Simulation summary

[r2SCAN+rVV10] HfO2 in the tetragonal P42/nmc structure with Mg replacing 6.25% of the cations, charge-balanced by vacancies on 3.12% of the O sites, stress-free, Hf30Mg2O62 SQS supercell, one configuration (remark: the tetragonal cell is distorted, and is tetragonal only on average): effective coordination number around Mg = 5.0, average bond length of Mg = 2.050 Å, effective coordination number around Hf = 6.7, average bond length of Hf = 2.132 Å, effective coordination number around O = 3.4, average bond length of O = 2.129 Å
[r2SCAN+rVV10] amorphous Si2N2O with 1.7 NH2, 3.4 OH and 3.4 NH per nm², MoOCl4 adsorbed, 1.18 nm² cell (remark: one patch of a glass that a learned potential made; the slab has a lower form): supercell dipole moment change due to adsorption, positive when the positive end points to the vacuum = -0.44 e Å, ZPE correction to the adsorption energy = 0.02 eV, adsorption entropy ΔS_ads at 250 °C and 1 bar, harmonic approximation = -176 J/(mol K)
[HSE06] AlN, P_Al, q = -3, S = 1/2, approximately C1 symmetry (remark: this charge is never the stable one): total aluminum spin population = 0.14 electrons, total nitrogen spin population = 0.34 electrons, total phosphorus spin population = 0.52 electrons
[rev-vdW-DF2] Ni(PF3)4 on the Ni/Si-terminated NiSi(111) surface at an initial Si adatom coverage of 13.0 nm⁻², lateral cell area: 1.54 nm² (remark: this method missed its lab check on clean surfaces; the search may have missed a lower arrangement of the layer): surface binding energy of the adsorbate, E_b (negative if bound) = -0.56 eV, adsorption energy difference from the bare surface (positive if weaker) = -0.03 eV
[rev-vdW-DF2 on r2SCAN+rVV10 geometries] hydrogenated amorphous silicon carbide (a-SiC:H, 42 at.% H, Si40C44H60 cell), one Ar atom (remark: not checked against measurements; the glass is a bond-switching model; in some cells the top is approximate, as no saddle converged): median of E_TS − E_gas for permeation over 5 cells (TS: highest point of the easiest path through the glass, gas: free-gas reference state) = 2.24 eV, activation energy for diffusion, from the most stable site to the top of the easiest path through the glass (median of 5 cells) = 2.00 eV
[r2SCAN+rVV10] clean Mo(110), bis(ethylbenzene)molybdenum adsorbed on a full inhibitor layer of aniline (bound by aniline → C6H6N* + ½ H2; 2.6 per nm²), slab cell with a surface area of 1.54 nm² (remark: not checked against measurements; a structure isn't fully relaxed): adsorption energy for molecular (undissociated) adsorption, negative if favourable = -0.94 eV
[r2SCAN+rVV10] sliding vdW homobilayer of InSe (0° twist, initial stacking AbbA BccB, final stacking AbbA CaaC), under -1% biaxial strain, stacking listed bottom to top, anions in uppercase (remark: this method missed its lab check): Frenkel–Kontorova width of a shear-type domain wall = 3.73 nm
[HSE06] monoclinic (P21/c) Hf0.5Zr0.5O2 with Al on 6.25% of the cation sites, compensating vacancies on 1.56% of the O sites and uncompensated vacancies on 3.12% of the O sites, stress-free, one quasi-random Hf15Zr15Al2O61 cell (remark: not checked against measurements): direction-averaged clamped-strain static permittivity = 17.7, one third of the trace of the optical dielectric tensor = 4.63, smallest principal component of the clamped static dielectric tensor = 15.1, middle eigenvalue of the static dielectric tensor at fixed strain = 18.1, largest principal static dielectric constant at fixed strain = 20.0
[B3LYP-D4/C-PCM] intermediate in the aqueous oxidation of the Si-Si bond of Si(OSiH3)(SiH3)2-SiH3 (a cluster model of silicon under its native oxide) by peracetic acid, 3 further explicit waters, etchant at 1 mol/L, multistep oxidation; at this point: adduct: Si–Si(leaving group) distance = 2.354 Å
[transition-state theory on optB88-vdW//r2SCAN+rVV10] clean Cu(111), reaction [C5HF6O2]* + HfCl4 → Cl* + [C5HF6O2]HfCl3* at a full inhibitor layer of hexafluoroacetylacetone (enol) (bound by Hhfac → C5HO2F6* + ½ H2; 2.7 per nm²), 10 Pa gas pressure, 1.48 nm² cell (remark: not checked against measurements; a higher saddle may lie on the way; a product has no bond to the surface, and might desorb; from a constrained structure, not a true saddle; the top may be a constrained point on the way into the layer; with estimated vibrations): log10(k_rev/s⁻¹) at 250 °C = -2.3
[r2SCAN] polar o-ZrO2 with 6.25% of the cations replaced by La and 1.56% of the O sites left vacant as compensation, coherently strained (111) film, 0% biaxial, disorder represented by one Zr30La2O63 quasirandom cell, single ferroelectric domain, 1-axis long, 3-axis parallel to the fluorite-referenced polarization (remark: not checked against measurements): second-order elastic constant C44 = 80 GPa, second-order elastic constant C55 = 70 GPa, second-order elastic constant C66 = 102 GPa
[r2SCAN] interstitial molecular O2 in amorphous indium zinc oxide (In:Zn = 1:1), charge -1, as a superoxide ion, with O bonded to In at 2.42 Å, and O bonded to In at 2.25 Å, Zn at 2.41 Å (remark: a learned potential made the glass): oxygen–oxygen bond length = 1.330 Å, ω_max of the defect (harmonic, host fixed) = 1131 cm⁻¹, average partial charge of that oxygen from Bader analysis = -0.42 e